Q: What does r2SCAN meta-GGA give for T′-phase samarium cuprate?
A: The energy separation to the next valence band of the same spin is 0.48 eV.

Task: estimate the r2SCAN meta-GGA result for monoclinic Yb5O4(SeO3)2Cl3 (space group C2/m).
Answer: energy separation to the next valence band of the same spin 0.02 eV

Q: What does r²SCAN+U give for monoclinic titanium(III) oxide (space group C2/m)?
A: The energy separation to the next valence band of the same spin is 0.16 eV.

Task: estimate the r²SCAN+U+rVV10 result for tetragonal Cs2TiBr4 (space group I4/mmm).
Answer: energy separation to the next valence band of the same spin 0.00 eV